Compound	System	Method	Remark	Direction-averaged optical permittivity
P42/nmc tetragonal Hf0.5Zr0.5O2, Sm on 6.25% of cation sites, compensating O vacancies on 1.56% of O sites	zero external stress, random alloy modelled by one Hf15Zr15Sm2O63 SQS	DFT-HSE06	not checked against measurements; the tetragonal cell is distorted, and is tetragonal only on average	4.53
tetragonal (P42/nmc) ZrO2 with Al on 12.5% of the cation sites and Mo on 6.25% of the cation sites	stress-free, one quasi-random Zr26Al4Mo2O64 cell	DFT (LDA)	not checked against measurements; the tetragonal cell is distorted, and is tetragonal only on average	5.49
Hf0.25Zr0.75O2 with the monoclinic P21/c structure and 3.12% cationic substitution by Ce	zero external stress, random alloy modelled by one Zr24Hf7CeO64 SQS	DFT (LDA)	not checked against measurements	5.30
P42/nmc tetragonal Hf0.5Zr0.5O2, Er on 6.25% of cation sites, compensating O vacancies on 1.56% of O sites	epitaxial constraint: polar phase (001), biaxial strain 0%, orientation of lowest energy for this phase, 1 SQS, Hf15Zr15Er2O63	DFT (LDA)	not checked against measurements; the tetragonal cell is distorted, and is tetragonal only on average	5.27
ZrO2 in the tetragonal P42/nmc phase with 12.5% cerium substitution on the cation sublattice	epitaxial constraint: polar phase (001), biaxial strain -2%, orientation of lowest energy for this phase, 1 SQS, Zr28Ce4O64	DFT (LDA)	not checked against measurements	5.92
tetragonal-phase ZrO2 with space group P42/nmc	ε_xx = ε_yy = -2% referred to the polar phase's (011) plane, this phase's own lowest-energy orientation	r²SCAN+rVV10	not checked against measurements	5.12
P42/nmc tetragonal Hf0.5Zr0.5O2, Ca on 3.12% of cation sites, compensating O vacancies on 1.56% of O sites	epitaxial constraint: polar phase (001), biaxial strain -2%, orientation of lowest energy for this phase, 1 SQS, Zr16Hf15CaO63	DFT-PBEsol	not checked against measurements	5.32
polar o-phase of ZrO2 (space group Pca2_1) doped with Ta at 12.5% of cation sites and charge-balanced by vacancies on 3.12% of cation sites	zero external stress, random alloy modelled by one Zr27Ta4O64 SQS	DFT-PBEsol	not checked against measurements	5.59